First-principles data

aluminum in Fm-3m, in uniaxial strain normal to (111), lateral lattice held / r2SCAN / interatomic distance for the most elongated Al–Al neighbor pair under 15% tensile strain 3.108 Å
hafnium monosilicide (101) in Pnma, outer planes as cut: Si/Si/HfSi/Hf at depths of 0.0/0.8/1.2/2.3 Å, axes: 6.9 × 3.8 × 5.2 Å / RPBE//rev-vdW-DF2 (remark: not checked against measurements) / work function Φ 4.87 eV
fourth transition state in the aqueous cleavage of the Si-N bond of Si(NHSiH3)2(NH2)-NH2 (a cluster model of silicon nitride) by water (helped by H3PO4), 3 further explicit waters, etchant at 1 mol/L, associative path; at this point: H transfer / B3LYP-D4/C-PCM / r(Si–N_leaving) 2.000 Å / magnitude of the imaginary vibrational frequency 735 cm^-1
B + Ar system (two neutral atoms in free space), lowest electronic state found / scalar-relativistic r2SCAN / ΔE from the lowest to the next-lowest electronic configuration found at R = 0.7 Å 0.48 eV / ΔE from the lowest to the next-lowest electronic configuration found at R = 0.8 Å 0.87 eV / ΔE from the lowest to the next-lowest electronic configuration found at R = 1 Å 0.98 eV / ΔE from the lowest to the next-lowest electronic configuration found at R = 1.1 Å 0.75 eV / ΔE from the lowest to the next-lowest electronic configuration found at R = 1.2 Å 0.57 eV / ΔE from the lowest to the next-lowest electronic configuration found at R = 1.3 Å 0.48 eV
indium antimonide in F-43m, 1/6[11-2](111) slip, in the glide set, under 3% compressive strain along the plane's normal, counting the work against that constant stress / r2SCAN / length of the slip vector, b 2.676 Å
4H-silicon carbide in P6_3mc, Fe_Si, 4H polytype, charge -1, spin 5/2, on the hexagonal site of Si, about C3v symmetry, nucleus: C with 3 Si at 1.84 to 1.85 Å and 1 Fe at 2.01 Å, 2.01 Å from the atom with the most spin / PBEsol on HSE06 geometries / isotropic HFCC for ¹³C 3.06 MHz / anisotropic ¹³C HFC A_aniso (A∥ = A_iso + 2A_aniso) 2.42 MHz / net unpaired spin inside the atomic Voronoi polyhedron 0.170 electrons
gas-phase reaction e + GeCl(NH2)3 → Ge(NH2)3 + Cl⁺ + 2e / r2SCAN-D4//ωB97X-D3(BJ) (remark: not checked against measurements) / thermodynamic threshold energy at 0 K 17.17 eV
amorphous phase of In-Ga-Zn-O with 5:1:3 cation stoichiometry, In atom (bonded to 6 O at 2.09 to 2.40 Å), defect-free, quenched sample 4 / r2SCAN with semicore states (remark: such values missed their lab check, which had only other elements; a learned potential made the glass) / ¹¹⁵In nuclear quadrupole coupling constant (C_Q) -307 MHz
gold in Fm-3m, freestanding [110]-oriented nanowire, 0.55 nm in diameter,, 4 atoms per repeat, 300 K, current along the wire / PBEsol + non-self-consistent spin-orbit coupling on rescaled r2SCAN geometries (remark: not checked against measurements) / ballistic conductance G_b 3.00 G₀ / area-normalized ballistic conductance 0.986 ×10¹⁵ S/m² / conductance per unit cross section relative to bulk in the ballistic limit 1.08 / fraction of bulk conductivity at the same constant scattering time 1.04
HfBr4 on a Si(100)-(2×1) slab whose dimer atoms each carry one Cl, coverage 0.85 per nm², intact / RPBE-D3//r2SCAN+rVV10 (remark: not checked against measurements; at best metastable, as a reacted form is lower in r2SCAN+rVV10) / adsorption energy, negative when adsorption is favourable -0.35 eV
surface dissociation step CH3OH* + * → CH3O* + H* on Ni/Si-terminated NiSi(111) / rev-vdW-DF2 (remark: this method missed its lab check) / barrier height from the adsorbed reactant to the transition state 0.27 eV / E_TS − E(gas-phase reactant) -0.58 eV
Ca-substituted polar orthorhombic HfO2 with Ca on 3.12% of cation sites and 1.56% of the O sites vacant to compensate it, (111) film at -2% biaxial strain, one quasi-random Hf31CaO63 cell, uniform polarization reversal with oxygen crossing the cation planes, through Pbcm / HSE06 on r2SCAN+rVV10 geometries / calculated band gap (at the transition state) 4.88 eV
InGaZnO4 in a low-density amorphous state at 5.24 g/cm³, O atom (bonded to 2 Ga and 1 Zn at 1.87 to 1.96 Å), defect-free, quenched sample 2 / r2SCAN with semicore states (remark: such values missed their lab check; a learned potential made the glass) / ¹⁷O quadrupolar coupling constant C_Q 4.56 MHz
the gas-phase dissociative ionization e⁻ + RuO3 → RuO2⁺ + O + 2 e⁻ / CCSD(T)//ωB97X-D3(BJ) (remark: not checked against measurements; some of this molecule's thresholds have a large triples correction) / thermodynamic threshold energy at 0 K 14.41 eV
diffusion of the Al self-interstitial along the coincidence interface of IrAl(110) with Ta-terminated WC-type TaN(0001), matched at 9:16 surface cells, rotated by 5.9°, TaN strained by -0.4% and -4.2% / PBEsol (remark: the same calculation in r2SCAN missed its lab check; an idealized interface) / E_m along [001] 1.67 eV / E_m along [1-10] 1.67 eV / minimum migration barrier over directions, relative to the bulk value 1.17 eV / migration barrier in the easiest direction minus the bulk's, plus the segregation energy -2.82 eV
gas-phase dissociative attachment (e + GeF(OH)3 → OH + GeF(OH)2⁻) / B2GP-PLYP-D3(BJ)//ωB97X-D3(BJ) (remark: not checked against measurements) / thermodynamic threshold energy at 0 K 1.60 eV